{"formula": "CoNiCuAl", "sg": "P4mm", "xc": "EAM (force field)", "remark": "doubtful: it relaxed to a cell whose proportions differ from the given one's by over 8%", "polycrystalline shear modulus in the Voigt-Reuss-Hill approximation [GPa]": 35.07, "Young's modulus E in the Hill approximation [GPa]": 94.26, "elastic stiffness c11 [GPa]": 116.8, "elastic stiffness c12 [GPa]": 94.71, "elastic stiffness c13 [GPa]": 94.50, "elastic stiffness c33 [GPa]": 106.2}
{"formula": "MoReC2Se2", "sg": "P2/m, No. 10", "xc": "SevenNet-0 (machine-learned potential)", "remark": "doubtful: it relaxed to a cell whose proportions differ from the given one's by over 8%", "polycrystalline shear modulus in the Voigt-Reuss-Hill approximation [GPa]": 34.35, "Young's modulus E in the Hill approximation [GPa]": 95.89}
{"formula": "GeSn5N8", "sg": "F-43m, No. 216", "xc": "GGA-PBEsol", "polycrystalline shear modulus in the Voigt-Reuss-Hill approximation [GPa]": 107.4, "Young's modulus E in the Hill approximation [GPa]": 269.3, "elastic stiffness c11 [GPa]": 284.2, "elastic stiffness c12 [GPa]": 131.2, "elastic stiffness c44 [GPa]": 134.8}
{"formula": "TaNbP2", "sg": "Imm2, No. 44", "xc": "GGA-PBEsol", "polycrystalline shear modulus in the Voigt-Reuss-Hill approximation [GPa]": 119.9, "Young's modulus E in the Hill approximation [GPa]": 302.4, "VRH Poisson's ratio": 0.262, "polycrystalline longitudinal elastic wave velocity vl [km s⁻¹]": 6.426, "polycrystalline transverse sound velocity [km s⁻¹]": 3.651, "Debye temperature ΘD from the average sound velocity [K]": 484.6}
{"formula": "NiCdO4", "sg": "Imma", "xc": "PET-OMAD-S (machine-learned potential)", "polycrystalline shear modulus in the Voigt-Reuss-Hill approximation [GPa]": 20.15, "Young's modulus E in the Hill approximation [GPa]": 51.99}
{"formula": "PbSrTi2O6", "sg": "Fm-3m, No. 225", "case": "in the BaSrTi2O6 lattice", "xc": "SevenNet-0 (machine-learned potential)", "polycrystalline shear modulus in the Voigt-Reuss-Hill approximation [GPa]": 86.42, "Young's modulus E in the Hill approximation [GPa]": 217.9, "elastic stiffness c11 [GPa]": 259.6, "elastic stiffness c12 [GPa]": 97.54, "elastic stiffness c44 [GPa]": 90.24, "VRH Poisson's ratio": 0.260}
{"formula": "ZB InP", "xc": "r2SCAN+D3(BJ)", "polycrystalline shear modulus in the Voigt-Reuss-Hill approximation [GPa]": 34.71, "Young's modulus E in the Hill approximation [GPa]": 89.55, "elastic stiffness c11 [GPa]": 100.7, "elastic stiffness c12 [GPa]": 56.17, "elastic stiffness c44 [GPa]": 46.77, "measured": "shear modulus = 34 GPa, Young's modulus = 92 GPa (zincblende, single crystal, 300 K, any direction within (111) plane, derived from measured elastic constants, ultrasound velocity), C11 = 102.2 GPa (zinc-blende, single crystal, 298 K, average of three measurements, ultrasound velocity), C12 = 57.6 GPa (cubic ZnS structure), C44 = 46 GPa (single crystal, 298 K)"}
{"formula": "wurtzite BP", "xc": "revPBE+D3(BJ)", "polycrystalline shear modulus in the Voigt-Reuss-Hill approximation [GPa]": 172.1, "Young's modulus E in the Hill approximation [GPa]": 389.2, "elastic stiffness c11 [GPa]": 432.4, "elastic stiffness c12 [GPa]": 64.31, "elastic stiffness c13 [GPa]": 23.74, "measured": "BP (F-43m): shear modulus = 136 GPa, Young's modulus = 324 GPa"}